First-principles data

Crystal; Space group; System; Theory; Result
tetragonal VRe₇; P4/mmm; -; DFT (PBEsol); average volume per atom 14.4 Å^3/atom
orthorhombic TiRu₃Al₅; Imm2; 5 GPa; DFT (r2SCAN); DOS near E_F (about ±0.2 eV) 0.389 states/eV per atom
Mg5NiIn; P4/mmm; -0.75% biaxial strain in the (001) plane; DFT (PBEsol); computed band-gap energy 0.00 eV
hexagonal MoPt₃; P6₃/mmc; -; hybrid DFT (HSE06); "v_t (polycrystal) 2.452 km s⁻¹; Debye temperature from elastic wave velocities 331.6 K"